Simulation summary

Crystal  System  Method  Remark  Energy of the transition state relative to the neutral dangling bond alone and HF in the gas [eV]
dangling bond of O3≡Ge• type near the Ge(001)/GeO$_{2}$ interface  3.7 Å into the amorphous GeO2 from interface 2, total charge 0, reaction: Ge• + HF → Ge-F + H  HSE06  one path at one site in one model; the path isn't fully converged; not checked against measurements  1.52